Calculated properties

## Li2BeSn (No. 216)
SevenNet-0 (machine-learned potential) results
lowest optical phonon at the zone centre (negative if imaginary): 187.0 cm⁻¹

## Ag2MgZrSeS3 (No. 6)
DFT-r2SCAN results
lowest optical phonon at the zone centre (negative if imaginary): 35.35 cm⁻¹

## Ta4V5 (P-3m1)
DFT-r2SCAN results
lowest optical phonon at the zone centre (negative if imaginary): 56.39 cm⁻¹

## CdSc2O4 (No. 111)
DFT-PBEsol results
lowest optical phonon at the zone centre (negative if imaginary): 102.8 cm⁻¹
mean electronic relative permittivity: 3.762
long-wavelength refractive index (mean over directions): 1.940
birefringence (extraordinary less ordinary index): -0.099